YRhSb (space group F4̄3m, no. 216), (100) surface, alternative slab cut by DFT-r2SCAN -> surface formation energy 1.11 J/m^2
SrNi₂Ge₂ (space group I4/mmm, no. 139), (101) surface, treated as non-magnetic by DFT-r2SCAN -> surface formation energy 1.04 J/m^2
NaHf₄P₅ (space group I4/m, no. 87), (310) surface by DFT-r2SCAN -> surface formation energy 0.78 J/m^2
cubic barium difluoride (space group Fm3̄m, no. 225), (111) surface by DFT-r2SCAN -> surface formation energy 0.35 J/m^2; vs experiment: surface energy = 0.28 J/m² ((111) face, extrapolated to 0 K, cleavage or contact angle)
Na₃Bi₄Te₈ (space group P3̄m1, no. 164), (011̄3) surface by DFT-r2SCAN -> surface formation energy 0.24 J/m^2
LaIr₃B₂ (space group P6/mmm, no. 191), (112̄1) surface by DFT-r2SCAN -> surface formation energy 1.74 J/m^2
LiPtAl2 (space group Fm-3m), (331) surface by DFT-r2SCAN -> surface formation energy 1.33 J/m^2
Ag₁₀HgSb (space group C2, no. 5), (001) surface by DFT-PBEsol -> surface formation energy 0.25 J/m^2
BaNbS₃ (space group P6₃/mmc, no. 194), (101̄0) surface by DFT-r2SCAN -> surface formation energy 0.28 J/m^2
ScAlF₆ (space group R3̄, no. 148), (011̄2) surface by r2SCAN+rVV10 -> surface formation energy 0.93 J/m^2
Re₂B (space group I4/mcm, no. 140), (112) surface by DFT-PBE -> surface formation energy 3.01 J/m^2
hafnium disilicide (HfSi₂) (space group Cmmm, no. 65), (110) surface by DFT-r2SCAN -> surface formation energy 1.41 J/m^2
NaCl-type yttrium monotelluride, (100) surface by r2SCAN+rVV10 -> surface formation energy 0.46 J/m^2
KLa₂H₂S₂ (space group R3̄m, no. 166), (101̄7) surface by DFT-r2SCAN -> surface formation energy 0.56 J/m^2
BaMg₂I₆ (space group P3̄1m, no. 162), (101̄2) surface by r2SCAN+rVV10 -> surface formation energy 0.12 J/m^2
PrFeSi₂ (space group P2₁/m, no. 11), (100) surface by DFT-r2SCAN -> surface formation energy 1.39 J/m^2
CsTh3As4 (space group R-3m), (0001) surface, another cut by DFT-r2SCAN -> surface formation energy 0.70 J/m^2
La3Tl5 (space group Cmcm), (111) surface by DFT-PBE -> surface formation energy 0.64 J/m^2
cubic antiperovskite Ba₃SnO, (110) surface by DFT-PBE -> surface formation energy 0.42 J/m^2
LaIrP (space group I4₁md, no. 109), (101) surface by DFT-PBE -> surface formation energy 1.13 J/m^2
YMo₂ (space group Fd3̄m, no. 227), (111) surface by DFT-PBE -> surface formation energy 1.85 J/m^2
bismuth telluride chloride (BiTeCl) (space group P6₃mc, no. 186), (101̄1) surface by r2SCAN+rVV10 -> surface formation energy 0.48 J/m^2
Heusler ScPt₂Al, (111) surface by DFT-r2SCAN -> surface formation energy 1.47 J/m^2
AuGa (space group Pnma, no. 62), (011) surface by DFT-r2SCAN -> surface formation energy 0.76 J/m^2
Lu₂HgS₄ (space group P2/c, no. 13), (010) surface by r2SCAN+rVV10 -> surface formation energy 0.22 J/m^2
Zn₂NI (space group Pnma, no. 62), (101) surface by r2SCAN+rVV10 -> surface formation energy 0.76 J/m^2
TbCo₂Si₂ (space group I4/mmm, no. 139), (001) surface, another termination, nonmagnetic calculation by DFT-r2SCAN -> surface formation energy 1.94 J/m^2
CsCa(CN)₃ (space group Fm3̄m, no. 225), (100) surface by r2SCAN+rVV10 -> surface formation energy 0.23 J/m^2
LiLu₂Ir (space group Fm3̄m, no. 225), (100) surface by DFT-r2SCAN -> surface formation energy 1.24 J/m^2
Heusler Ni₂TiGa, (110) surface, treated as non-magnetic by DFT-r2SCAN -> surface formation energy 1.86 J/m^2
Ba₂Pd₆Sb (space group C2/m, no. 12), (310) surface by DFT-r2SCAN -> surface formation energy 0.86 J/m^2
nickel disilicide (NiSi₂) (space group Fm3̄m, no. 225), (311) surface, treated as non-magnetic by r2SCAN+rVV10 -> surface formation energy 1.62 J/m^2